BeCd3Se4 (P-43m, #215), (110) surface plane by r²SCAN+rVV10 => semilocal electron affinity χ = E_vac − EC 4.35 eV, semilocal ionization energy 6.07 eV
Au2Ba3 (R-3, #148) by r²SCAN+rVV10 => bulk modulus B0 25 GPa
ClLi3Se3Te (R3m, #160) by DFT-HSE06 => calculated min. direct gap 2.75 eV, calculated Eg (with SOC) 2.54 eV
cubic silicon nitride by HSE06 with spin-orbit coupling where it matters, at 300 K => density of states effective mass for electrons mde with the HSE06 hybrid functional 0.69 m0